G0W0 with the Bethe-Salpeter equation (from r2SCAN) gives NaCl-type strontium oxide a lowest G₀W₀-BSE excitation energy at Q = 0 of 5.24 eV and a calculated E_b of the optical-gap exciton of 0.50 eV.

r2SCAN+U predicts that Ba2MnScO5 [Pmc2_1] has a calculated min. direct gap of 1.95 eV.